DFT results

r²SCAN gives MgGdPtGe2 (space group I-4m2, No. 119) a mean atomic volume of 19 Å³/atom.
r2SCAN+rVV10 predicts that Pt2S2ClF3 (space group P1, No. 1) (remark: without LO-TO splitting) has an ω_max(Γ) of 671 cm^-1.
HSE12+SOC gives Ag2HgSiS2Te2 (space group Fmm2, No. 42) a mean atomic volume of 27 Å³/atom.
r2SCAN+D3(BJ) gives NaScBi2O6 (space group R3) (+1.5% biaxial strain in the (0001) plane) an energy relative to the unstrained structure of 4.286 meV/atom and a mean in-plane stress σ_∥ (positive = tensile) of 3.303 GPa.
GGA-PBEsol gives Ti6NbAlC4 (space group P-6m2, No. 187) a formation energy of -0.7 eV atom⁻¹.
r²SCAN predicts that Ti4CdAg (space group P4/mmm, No. 123) has a mean atomic volume of 18 Å³/atom.
r²SCAN gives Sc2AlGaN4 (space group C2/m, No. 12) ((001) biaxial strain, ε = -1.2%) a longest center-to-vertex distance in the N coordination polyhedron of 2.231 Å and a (001) out-of-plane strain of 1.047 %.
GGA-PBEsol predicts that GeNb3C3Sn (space group R3m, No. 160) (remark: without LO-TO splitting) has an ω_max(Γ) of 620 cm^-1.
HSE predicts that Mg3Zn2S3Se2 (space group R3m, No. 160) (uniaxial [1-100] strain of -2.25%) has a calculated E_g^dir of 3.081 eV.
r²SCAN gives Ca2AlTaO6 (space group Fm-3m, No. 225) a mean atomic volume of 11 Å³/atom.
SOGGA predicts that γ′-TiCo3 (remark: without LO-TO splitting) has an ω_max(Γ) of 305 cm^-1.
HSE gives luzonite Ga0.75Al0.25As (space group P-43m, No. 215) a calculated bandgap of 1.7 eV. Experimentally, Ga0.75Al0.25As (alloy, F-43m) has a band gap of 1.81 eV (film, 300 K, direct, reflectivity).
DFT-LDA gives ordered AlP0.5Sb0.5 (space group Pmc21, No. 26) (remark: doubtful: it includes the strain energy of another functional's geometry) a formation energy of -0.3 eV atom⁻¹.
GGA-PBEsol predicts that CoPt3O6 (space group Cmmm) (at 4 GPa) (remark: not the ground state; without LO-TO splitting) has an ω_max(Γ) of 743 cm^-1.
PET-OMAD-S (machine-learned potential) gives Ag2CdSiTe4 (space group I-42m, No. 121) (remark: without LO-TO splitting) an ω_max(Γ) of 340 cm^-1.
r²SCAN gives CsLuSeTe (space group R3m, No. 160) (remark: without LO-TO splitting) an ω_max(Γ) of 158 cm^-1.